DFT results

Within HSE06, Sc4IrAg3 (P4/mmm) is found to have a formation energy of -0.52 eV/atom. Within DD-RSH-CAM, NbAlMgSrO6 (F-43m, No. 216) is found to have an onset energy of strong light absorption (abs. coeff. 10/μm) of 5.679 eV, an optical reflectivity at a wavelength of 589 nm of 11.34 %, an index of refraction at 589 nm of 2.015, a k (589 nm) of 0.000, an index of refraction at 193 nm of 3.139 and a k (193 nm) of 1.177. V4NbHf (F-43m, No. 216) was studied in WC, where its average volume per atom equals 15.4 A^3/atom. Within r2SCAN, Sr3BaSbBr5 (Imm2, No. 44) is found to have an εs of 8.4. La2NiCuGe2 (P-6m2) was studied in r2SCAN, where its formation energy equals -0.75 eV/atom. Within HSE06, LaLiTe2 (R-3m, No. 166) is found to have a cell parameter a of 4.540 Å, a c-axis length of 21.18 Å, a theoretical density of 5.285 g/cc and a mean nearest-neighbour distance of 3.134 Å. Within r²SCAN+SOC, A15 RhNb3 is found to have a D(E) averaged from about 0.2 eV below to about 0.2 eV above EF of 0.658 states/eV per atom. Sr3Ba3AsP2Br3 (Cm, No. 8) was studied in r²SCAN+D3(BJ)-ATM, where its εs equals 11.8.